Computed values

According to DD-PBE0 on HSE06 geometries, an oxygen interstitial paired with hafnium on the zirconium site in monoclinic ZrO2 (charge +1, spin 1/2, about C1 symmetry, nucleus: Zr with 7 O at 2.07 to 2.27 Å, 3.23 Å from the atom with the most spin) (remark: this charge is never the stable one; the isotropic part is numerically unsure by about 3 MHz; the isotropic part lacks core polarization) has a ⁹¹Zr isotropic hyperfine coupling constant of 3.57 MHz.

At the DD-PBE0 on HSE06 geometries level, tungsten on the hafnium site paired with lanthanum on the hafnium site in HfZrO4 [#7] (polar orthorhombic phase, Hf and Zr in alternate (001) planes, charge -1, spin 1, about C1 symmetry, nucleus: Zr with 7 O at 2.03 to 2.26 Å, 3.45 Å from the atom with the most spin) (remark: hardly checked against measurements for such a metal; the isotropic part is numerically unsure by about 3 MHz; the isotropic part lacks core polarization) shows a ⁹¹Zr isotropic hyperfine coupling constant of -6.08 MHz.